Calculated properties

## amorphous HfO₂ bearing 6.7 OH groups per square nanometer, surface Hf atom (bonded to 6 O; 3.3 Å below the surface's top heavy atom; one of 4 alike)
r2SCAN+rVV10 results
remark: one small patch, and a learned potential made the glass
shortest bond length Hf-O: 1.95 Å
longest bond length Hf-O: 2.23 Å